We ran r²SCAN+rVV10 on BaRhO₆I in P312 (pressurized to 15 GPa) (remark: doubtful) and found that its hole mass (harmonic mean over directions) is 3.600 m_e. When nitrogen monoxide (NO) in P2₁/c is calculated with rev-vdW-DF2 (remark: doubtful), the hole mass (harmonic mean over directions) is 5.904 m_e. We ran rSCAN on AgAlSnS₄ in C2 and found that its hole mass (harmonic mean over directions) is 1.432 m_e. We ran HSE06 hybrid DFT on a freestanding sheet of Pb₄Se₃Te (remark: doubtful) and found that its hole mass (harmonic mean over directions) is 0.129 m_e. When CsInZnF₆ in P312 is calculated with PBEsol+U (remark: doubtful), the hole mass (harmonic mean over directions) is 3.200 m_e. We ran DFT-LDA on KLiCdO₂ in C2/m (remark: doubtful) and found that its hole mass (harmonic mean over directions) is 2.290 m_e. We ran GFN1-xTB (tight binding) on Cu4CdHgCl8 in Amm2 (on the lattice of Cu4CdHgBr8) (remark: doubtful) and found that its hole mass (harmonic mean over directions) is 4.904 m_e. When K2CaPbCl6 in Fm-3m is calculated with r2SCAN meta-GGA, the hole mass (harmonic mean over directions) is 1.063 m_e and the median energy of the optical transitions is 8.619 eV.